Calculations on Moᵢ in zinc-blende GaAs (#216) (total spin moment of 2 μB in the +2 charge state and 1 μB in the +1 charge state) with DD-r2SCAN + one-dimensional multiphonon theory with HSE06 coupling (remark: from an extrapolated curve; such values missed their lab check badly, and real capture can be far faster) yield a hole capture cross section by direct multiphonon emission at 300 K for the defect in charge state +1 of 2.3e-16 cm². With HSE06 on r2SCAN+rVV10 geometries, we obtain for the antiparallel AbC BaaB stacking of a GaSe-prototype AlSe layer on a PtSe₂ layer (stacking listed bottom to top, anions in uppercase, layers strained to a common in-plane lattice constant) (remark: not checked against measurements) a theoretical energy band gap of 1.83 eV. With PBEsol on HSE06 geometries, we obtain for Al on Hf's site next to In on Hf's site in monoclinic HfO2 (P21/c) (charge -1, spin 1/2, about C1 symmetry, nucleus: In with 6 O at 2.09 to 2.37 Å, part of the defect, 2.66 Å from the atom with the most spin) (remark: this charge is never the stable one) an indium-115 quadrupole coupling constant eQV_zz/h of 270 MHz and a site spin magnetisation (Voronoi-cell integration) of 0.007 electrons. With RPBE on r2SCAN geometries, we obtain for Mnᵢ in Ti₃SiC₂ (#194) (remark: not checked against measurements) an E_sol(Mn) vs. bulk Mn of 1.27 eV. With DFT-PBEsol, we obtain for Zn- and W-codoped o-Hf₀.₅Zr₀.₅O₂ (Pca2₁), Zn at 3.12% and W at 3.12% of the cation sublattice (no applied stress, Hf₁₅Zr₁₅ZnWO₆₄ quasirandom supercell (one configuration), homogeneous reversal via polar-spacer layer interchange) (remark: not checked against measurements) an E_reversed − E_initial (dopants fixed in place) of -0.5 meV per formula unit and a Ps = ΔP/2 along the c axis of 53.3 μC/cm². Calculations on the reaction MoCp(CO)2(NO)* → Mo(cyclo[CCHCHCHCH])(CO)2(NO)* + H* on Mo(110) precovered with 4.6 NH per nm² (1.75 nm² of surface per periodic cell) with harmonic transition-state theory on rev-vdW-DF2 (remark: this method missed its lab check on clean surfaces' barriers; an adsorbed state may be short-lived; the barrier may be far too high, as the path may not begin at the reactant's lowest pose; may be too fast, as any rise to the separated fragments isn't counted) yield a log10(kf/s⁻¹) at 200 °C of 2.2, a log10(kf/s⁻¹) at 300 °C of 4.2 and a log10(kf/s⁻¹) at 400 °C of 5.6. With harmonic transition-state theory on optB88-vdW//rev-vdW-DF2, we obtain for the reaction CH2CHCHCH* + O* → CH2CHCCH* + OH* on Ir(100) (remark: the same calculation in rev-vdW-DF2 missed its lab check on barriers) a log10 of the forward rate constant in s⁻¹ at 200 °C, per site at unit coverages of -0.2, a log10 of the forward rate constant in s⁻¹ at 300 °C, per site at unit coverages of 2.2, a log10 of the forward rate constant in s⁻¹ at 400 °C, per site at unit coverages of 3.8 and a log10 kb (s⁻¹ per site, unit coverages) at 300 °C of -0.6. With r2SCAN-D4//ωB97X-D3(BJ), we obtain for the gas-phase dissociative electron attachment e⁻ + Sb(tBu)Cl2 → Sb(tBu)Cl + Cl⁻ (remark: not checked against measurements) a reaction threshold energy from thermochemistry at 0 K of -0.07 eV. With r2SCAN+rVV10//rev-vdW-DF2, we obtain for the reaction CHOH* → CH* + OH* on Al-terminated Ni2Al3(10-11) (remark: the same calculation in rev-vdW-DF2 missed its lab check) an activation barrier relative to the adsorbed reactant of 0.20 eV. With RPBE on rescaled rev-vdW-DF2 geometries, we obtain for F out-diffusion at the W(100) surface (1.2 F atoms/nm², from the most stable subsurface site within 2.15 Å of the surface to the most stable surface site) (remark: not checked against measurements) an overall energy barrier without zero-point correction of 0.34 eV. With r2SCAN+rVV10, we obtain for a BaTiO₃-based perovskite alloy with 2 Y on the Ba sublattice and 2 Al on the Ti sublattice per 8 formula units (one quasirandom supercell, relaxed to zero stress, Cm, pseudocubic axes chosen so that a ≤ b ≤ c) (remark: not checked against measurements) a cell parameter a of 3.908 Å, a unit-cell dimension b of 3.908 Å, a length of lattice vector c of 3.984 Å, a V/f.u. of 60.85 Å^3, an average bond angle at anions shared by neighboring octahedra of 172.3 ° and a max. cell-angle deviation from 90° of 0.3 °. With DFT (r2SCAN), we obtain for an O atom (bonded to 3 Ga; 2.52 Å from the defect) at interstitial H (charge +1; as a hydroxyl; nearest metals Ga at 2.3 Å, In at 2.4 Å, Ga at 2.5 Å, In at 2.7 Å and Ga at 2.8 Å) in amorphous In-Ga oxide (In:Ga = 1:5) (remark: not checked against measurements; a learned potential made the glass; without the cell's charged background, about 0.2 eV higher per unit of positive charge; with the core hole its sign may differ) an O 1s BE shift (initial state only) vs. mean O BE of the defect-free film of 0.29 eV and an O 1s binding energy shift without final-state effects, relative to the same atom in the absence of the defect of 0.21 eV.